I4_1/a SrZnF4(112)/P-1 Bi4O7(010) heterojunction / r2SCAN+rVV10 with HSE06 band edges / valence-band offset (SrZnF4 minus Bi4O7): -4.86 eV / conduction-band offset (SrZnF4 minus Bi4O7): 0.71 eV
F-43m ZnSe(110) on F-43m ScAuSn(110) / r2SCAN+rVV10 with HSE06 band edges / valence-band offset (ZnSe minus ScAuSn): -1.81 eV / conduction-band offset (ZnSe minus ScAuSn): 0.37 eV
F-43m InAs(110)/F-43m InP(110) heterojunction / r2SCAN+rVV10 with HSE06 band edges / valence-band offset (InAs minus InP): 0.46 eV
I-42d AgInTe2(001)/P-4m2 InGaSb2(001) [zincblende (100)] heterojunction, fit 4 / r2SCAN+rVV10 with HSE06 band edges (remark: not checked against measurements) / valence-band offset (AgInTe2 minus InGaSb2): -0.28 eV / conduction-band offset (AgInTe2 minus InGaSb2): 0.40 eV
F-43m ZnSe(111)A/R3m InSe(0001) heterojunction / r2SCAN+rVV10 with HSE06 band edges / valence-band offset (ZnSe minus InSe): 0.65 eV / conduction-band offset (ZnSe minus InSe): 1.87 eV
I-42d SiO2(110)/I4/mmm Bi2O2Te(101) heterojunction / r2SCAN+rVV10 with HSE06 band edges / valence-band offset (SiO2 minus Bi2O2Te): -3.77 eV
F-43m InAs(100)/F-43m AlSb(100) heterojunction, fit 2 / r2SCAN+rVV10 / valence-band offset (InAs minus AlSb): -0.20 eV [experiment: the interface of AlSb with InAs: valence band offset 0.18 eV (AlSb's edge is the higher, (001) face)]
Ibam SiSe2(110)/P-4m2 Si3Ge(210) [diamond structure (310)] heterojunction / r2SCAN+rVV10 with HSE06 band edges / valence-band offset (SiSe2 minus Si3Ge): -1.70 eV / conduction-band offset (SiSe2 minus Si3Ge): 0.13 eV